Calculated properties

formula; symmetry; theory; remark; result
Nb3Pd; Pm-3n; HISS; -; "Poisson's ratio (Hill) 0.311; polycrystalline P-wave velocity 5.963 km s⁻¹; polycrystalline shear wave velocity 3.122 km s⁻¹; elastic-constant Debye temperature TD 403.4 K"
AgPd4Sn; F-43m; r²SCAN; -; "Poisson's ratio (Hill) 0.399; polycrystalline P-wave velocity 4.057 km s⁻¹; polycrystalline shear wave velocity 1.662 km s⁻¹; elastic-constant Debye temperature TD 216.8 K"
Pt7Si; Fm-3m; PBEsol; -; "Poisson's ratio (Hill) 0.395; polycrystalline P-wave velocity 4.244 km s⁻¹; polycrystalline shear wave velocity 1.771 km s⁻¹; elastic-constant Debye temperature TD 243.0 K"
CSe2; P42/mnm; rVV10; doubtful: two programs disagree under rVV10; Poisson's ratio (Hill) 0.377